First-principles data

LDA predicts that MgV2S6 [C2/m, no. 12] (remark: doubtful: it includes the strain energy of another functional's geometry) has a formation energy per atom of -0.77 eV/atom. PBEsol gives LaScNi4In2 [P-6m2, no. 187] a N(E) within ~0.2 eV of EF of 0.696 states/eV per atom, an arithmetic mean of the Voigt and Reuss shear moduli of 33.90 GPa, an aggregate Young's modulus Y (VRH) of 91.19 GPa, a single-crystal elastic constant C11 of 164.0 GPa, a single-crystal elastic constant C12 of 102.5 GPa and a single-crystal elastic constant C13 of 65.08 GPa. GFN1-xTB (tight binding) predicts that GaAlPAs [R3m, no. 160] (-3% uniaxial deformation along [0001]) has an E_strain of 7.004 meV per atom and a uniaxial tensile stress (negative in compression) of -3.369 GPa. r2SCAN predicts that Cs2Bi2O5 [P1] (-2.25% uniaxial strain along [100], other dimensions held) (remark: doubtful: this method may have relaxed the cell to another structure than the given one) has a min. optical phonon freq. at Γ (imag. as negative) of 50.37 cm⁻¹ and an orientationally averaged electronic relative permittivity εr,∞ of 3.671. HSE06+BSE predicts that CaWO4 [I4_1/a, no. 88] (at 12 GPa) has a binding energy Eb of the lowest-energy direct exciton of 1.234 eV, a lowest bright exciton energy of 4.742 eV and a RI at 589 nm (incl. excitons) of 2.107. In the lab, CaWO4 (scheelite, I41/a) at ambient pressure shows a refractive index of 1.918 (at 589 nm). r2SCAN predicts that SnGe3S8 [C2] has a formation energy per atom of -0.43 eV/atom. PBEsol predicts that Mg2Pt5Cu [I4/mmm, no. 139] has a room-temperature resistivity of 9.7 micro-ohm cm. r2SCAN gives KCuS [Pnma, no. 62] a min. optical phonon freq. at Γ (imag. as negative) of 24.75 cm⁻¹. HSE06 gives HfSi5C6 [R3] (-3% biaxial strain in the (0001) plane) a calculated lowest direct bandgap of 2.997 eV. PBEsol gives BeHgZn2S4 [R3m] a bulk modulus B0 of 75 GPa. PBEsol predicts that Sc2HfIr2 [P-3m1, no. 164] (under uniaxial strain of +2.25% in the [11-20] direction, other dimensions fixed) has a N(E) within ~0.2 eV of EF of 0.603 states/eV per atom, an E_strain of 6.829 meV per atom and a uniaxial tensile stress (negative in compression) of 4.885 GPa. PET-OMAD-S (machine-learned potential) predicts that GaAl2N3 [P4/nmm] has a V/N of 8.7 Å3/atom. HISS predicts that La2Pd3 [Immm] has a N(E) within ~0.2 eV of EF of 0.546 states/eV per atom. rVV10 gives CuAg3Br4Cl4 [C2/m, no. 12] a spin polarization P close to the Fermi level of 4.87 % and a highest Γ-point phonon frequency of the simulation cell of 275.2 cm⁻¹. PBEsol gives SrTiO3 [R-3, no. 148] a calculated lowest direct bandgap of 3.732 eV. In the lab, SrTiO3 (Pm-3m) shows a smallest direct gap of 3.74 eV (photoelectrolysis quantum efficiency). rev-vdW-DF2 gives TaV2Pd2 [Fmmm, no. 69] (remark: doubtful: it includes the strain energy of another functional's geometry) a ΔE_mix vs. I4/mmm Ta3Pd2 and I4/mmm V3Pd2 of 63.19 meV per atom.